Within RPBE, the (100) surface of Dy2Ir3Ga9 [Cmcm] is found to have a specific surface energy of 1.04 J/m².
Within r2SCAN, LiNiAl2 [P63/mmc] is found to have a density of 3.61 g/cm3, an energy above the lowest-energy combination of other phases of 128 meV/atom, a cohesion energy of 3.71 eV atom⁻¹ and a density of states at the Fermi energy of 0.26 per eV per atom.
Ge2As2Te5 [P-3m1] was studied in rev-vdW-DF2, where its formation energy from the elements equals -0.04 eV atom⁻¹.
CuBTe2 [Pna21] was studied in HSE06+D3, where its net magnetic moment μ equals 0.00 μ_B/atom.
The (11-1) surface of Ga(OH)2F [P-1] (against: InP) was studied in DD-RSH-CAM, as a correction to r2SCAN+rVV10 (remark: about 0.5 eV less on a face of like energy), where its DD-RSH-CAM ionization potential equals 11.87 eV and its depth of the DD-RSH-CAM conduction band minimum below the vacuum level equals 3.36 eV.
TiMoTe2S2 [R-3m] was studied in r2SCAN+rVV10, where its density equals 5.71 g/cm3, its energy above the lowest-energy combination of other phases equals 31 meV/atom, its cohesion energy equals 4.58 eV atom⁻¹ and its density of states at the Fermi energy equals 0.11 per eV per atom.
Within r2SCANh, La2IrTa3O12 [P-1] is found to have a calculated Eg of 3.62 eV.
Within r2SCAN+U, La7Ni8InO16(O2)8 [P1] is found to have a formation energy from the elements of -1.76 eV atom⁻¹.
Within G0W0 from r2SCAN (with r2SCAN's spin-orbit coupling added), Cd2SiS4 [Fd-3m] is found to have a calculated lowest direct G₀W₀ quasiparticle gap including SOC of 1.74 eV and a calculated G₀W₀+SOC gap difference Eg(direct) − Eg(fundamental) of 0.00 eV.
Within DD-r2SCANH with spin-orbit coupling, anatase-type zirconium dioxide is found to have a DD-r²SCANH direct–fundamental gap difference Eg,dir − Eg of 0.22 eV.
Within r2SCAN, a neutral O vacancy in CaBAsO5 [P31] (O-rich) is found to have a formation energy of 2.11 eV.
LiH2AsO4 [C2/c] was studied in HSE06, where its calculated Eg equals 5.69 eV.